Calculated properties

- Sr-Mn-Bi compound SrMn2Bi2 in P-3m1: r2SCAN net spin moment 0.00 Bohr magnetons per atom
- nickel titanium sulfide (NiTiS2) in P-4m2: r2SCAN net spin moment 0.00 Bohr magnetons per atom
- tantalum monosulfide in P-6m2: r2SCAN net spin moment 0.00 Bohr magnetons per atom
- hafnium zirconium nitride (Hf4Zr4N) in P3m1: PBE net spin moment 0.00 Bohr magnetons per atom
- Zr-Zn-Ga compound ZrZnGa2 in P42/mmc: r2SCAN net spin moment 0.00 Bohr magnetons per atom
- zinc aluminum sulfide in R-3m: r2SCAN net spin moment 0.00 Bohr magnetons per atom
- In2Si2O7 in C2/m: HSE06 net spin moment 0.00 Bohr magnetons per atom
- Ca-Zn compound CaZn12 in I4/mmm: r2SCAN net spin moment 0.00 Bohr magnetons per atom
- Nb2CN in R-3m: r²SCAN+rVV10 net spin moment 0.00 Bohr magnetons per atom
- lithium iridium hydride (Li4IrH3) in P-3m1: r2SCAN net spin moment 0.01 Bohr magnetons per atom
- Bi2TeS2 in R3m: r²SCAN+D4 net spin moment 0.00 Bohr magnetons per atom
- strontium trisulfide in Imm2: r2SCAN net spin moment 0.00 Bohr magnetons per atom
- lithium molybdenum selenide in Imma: r²SCAN+rVV10 net spin moment 0.00 Bohr magnetons per atom
- Mn2ON in P4/mmm: r2SCAN net spin moment 0.00 Bohr magnetons per atom
- hafnium molybdenum silicide (HfMoSi) in F-43m: PBE net spin moment 0.00 Bohr magnetons per atom
- Rb2TeI4Cl2 in I4/mmm: r2SCAN net spin moment 0.00 Bohr magnetons per atom